Simulation summary

We ran r2SCAN+rVV10 on a ferroelectric Pca2_1 Hf0.5Zr0.5O2(001) film sandwiched between O-terminated RuO2(100) electrodes under short-circuit conditions (8 cation planes thick, ordered alloy, rutile RuO2 strained to fit the film, abrupt single-domain model, polarization counted from cubic fluorite, with 1 O added for each outermost cation at its top interface, polarized toward the top interface, planes counted from the interface that the polarization points away from) (remark: not checked against measurements) and found that its out-of-plane polar displacement of cations relative to anions in cation layer 8 is 0.36 Å.